{"formula": "pyrrole adsorbed on TiN(111), with a full layer of NH in the places of the next N", "case": "coverage 1.08 per nm², intact", "xc": "rev-vdW-DF2", "remark": "not checked against measurements; an idealized termination", "E_ads (negative for stable adsorption) [eV]": -0.39}
{"formula": "amorphous Al2O3 with 7.2 OH per nm²", "case": "reaction O-H* + SiH3(nBu) → O-SiH2(nBu)* + H2 (SiH3(nBu) = butylsilane), 1.11 nm² cell, gas at 10 Pa", "xc": "transition-state theory on rev-vdW-DF2//r2SCAN+rVV10", "remark": "this method missed its lab check on sticking probabilities; a higher saddle may lie on the way; one patch of a glass that a learned potential made; the slab has a lower form", "log10 of the reverse rate constant in s⁻¹ at 250 °C": -2.2, "lg of the reactive collision probability at the surface at 250 °C": -8.8}
{"formula": "amorphous SiO2 of low density", "case": "reaction Si-O + H2O → Si-OH + H-O of one molecule with one Si-O bond, at one 1.61 Å bond picked as typical, with the attacked Si bonded to 4 O, and the leaving O to 2 Si at an angle of 146° to the bond", "xc": "r2SCAN on r2SCAN+rVV10 geometries", "remark": "the same calculation in r2SCAN+rVV10 missed its lab check on reaction energies; the glass is a bond-switching model", "ΔrE relative to the infinitely separated molecule and glass, negative if exoergic [eV]": 0.50}
{"formula": "one V atom on a substrate-free 1T-PtSe2 single layer with an isolated Se vacancy in the upper atomic plane of Se", "case": "at the saddle point for penetration through the sheet", "xc": "r2SCAN+rVV10", "height above the mid-plane of the sheet [Å]": -1.85, "Bader charge of V [e]": 1.20, "shortest V–Se interatomic distance [Å]": 2.32, "shortest V–Pt interatomic distance [Å]": 2.77, "deformation energy, E_def, of the 2D sheet [eV]": 1.23}
{"formula": "AlN", "sg": "P63mc, #186", "case": "wurtzite phase, at a fixed hydrostatic pressure of −2 GPa", "xc": "GGA-PBEsol", "a [Å]": 3.124, "cell length c [Å]": 5.004}
{"formula": "gas-phase dissociation CFCl2Br⁺ (in loosely held pieces) → CFClBr + Cl⁺", "xc": "ωB97M-V//ωB97X-D3(BJ)", "remark": "not checked against measurements", "dissociation energy D_0 [eV]": 5.87}
{"formula": "a single Au adatom at an A step (with a square microfacet) of Co(0001)", "xc": "transition-state theory on r2SCAN+rVV10 with RPBE's prefactor", "remark": "this method missed its lab check on barriers", "jump rate per path over the step edge to the lower terrace at 25 °C [s⁻¹]": 5900, "jump rate per path over the step edge to the lower terrace at 100 °C [s⁻¹]": 270000, "jump rate per path over the step edge to the lower terrace at 250 °C [s⁻¹]": 2.1e+07, "jump rate per path over the step edge to the lower terrace at 400 °C [s⁻¹]": 2.3e+08}
{"formula": "a-In–Ga–Zn–O with cation ratio In:Ga:Zn = 3:2:1", "case": "In atom (bonded to 6 O; 3.41 Å from the defect) at interstitial H (charge +1; as a hydroxyl; nearest metals In at 2.6 Å, Ga at 2.6 Å, In at 2.8 Å, In at 3.1 Å and In at 3.1 Å)", "xc": "LAK on r2SCAN geometries", "remark": "such values missed their lab check, which had only other elements; a learned potential made the glass; includes a lasting rearrangement of the glass; the sign means little, as η is near 1", "¹¹⁵In nuclear quadrupole coupling constant (C_Q) [MHz]": -161}
{"formula": "SiHCH3 adsorbed on Si-terminated C54-TiSi2(111)", "xc": "rev-vdW-DF2", "net atoms-in-molecules (AIM) charge of the adsorbate [e]": -0.03, "ΔWF on adsorption, 1.36 nm² per adsorbate [eV]": -0.29, "top harmonic vibrational frequency of the adsorbed species [cm-1]": 3035}
{"formula": "free-standing (001) slab of tetragonal (P42/nmc) HfO2 with 6 cation layers", "case": "indexed with a = 3.6 Å, b = 3.6 Å, c = 5.2 Å, coverage of 1 HF per 25 Å² on each surface", "xc": "LDA on r2SCAN+rVV10 geometries", "remark": "not checked against measurements; the film left that phase as it relaxed, and what it became depends on the search; sensitive to the arrangement of H", "size of the vacuum-level shift from one face to the other [eV]": 0.19}
{"formula": "amorphous InGaZnO4 (a-InGaZnO4)", "case": "In atom (bonded to 5 O at 2.06 to 2.21 Å), defect-free, melt-quenched sample 4", "xc": "r2SCAN with semicore states", "remark": "such values missed their lab check, which had only other elements; a learned potential made the glass", "¹¹⁵In nuclear quadrupole coupling constant (C_Q) [MHz]": -142}
{"formula": "an O vacancy holding one H in amorphous In-Ga-Zn oxide (In:Ga:Zn = 2:1:1)", "case": "charge -1, with H bonded to Zn at 1.85 Å, In at 2.02 Å, Zn at 2.10 Å, and 2.47 Å from the nearest O", "xc": "r²SCAN", "remark": "a learned potential made the glass; this method's wavenumbers just missed their lab check", "highest H vibrational frequency in the harmonic approximation [cm-1]": 1173, "Bader charge of H [e]": -0.50}
{"formula": "the gas-phase reaction In(iPr-fmd)3 → In(iPr-fmd)2 + iPr-fmd", "case": "iPr-fmd: N,N'-diisopropylformamidinato", "xc": "ωB97M(2)//PBE0-D3(BJ)", "remark": "not checked against measurements", "enthalpy of bond dissociation at 298 K [kJ/mol]": 354.8}
{"formula": "tungstenite (WS2)", "sg": "P63/mmc, #194", "case": "Cl substitutional on S, Δμi = 0 for all elements, relative to the elemental phases", "xc": "r2SCAN+rVV10 with HSE06 band edges", "remark": "not checked against measurements", "E_form (EF at midgap) [eV]": 1.17, "favoured charge state with the Fermi energy at the middle of the band gap [e]": 1}
{"formula": "2,2,6,6-tetramethyl-3,5-heptanedione (enol) adsorbed on Ru(0001), with a full layer of H in fcc hollows", "case": "coverage 0.63 per nm², intact", "xc": "r2SCAN+rVV10", "surface deformation energy [eV]": 0.00, "molecular deformation energy on adsorption [eV]": 0.08, "interaction energy between the distorted adsorbate and distorted surface [eV]": -0.87, "nonlocal dispersion contribution to the adsorption energy [eV]": -0.71}
{"formula": "gas-phase reaction Si(OtBu)4 + HF → SiF(OtBu)3 + tBuOH", "xc": "transition-state theory on ωB97M-V//PBE0-D3(BJ)", "remark": "not checked against measurements; the barrier from the reactants' complex may be much higher", "log10 k_eff (s⁻¹) per molecule at 100 Pa co-reactant pressure and 200 °C": -5.9, "log10 k_eff (s⁻¹) per molecule at 100 Pa co-reactant pressure and 300 °C": -4.4, "log10 k_eff (s⁻¹) per molecule at 100 Pa co-reactant pressure and 400 °C": -3.4}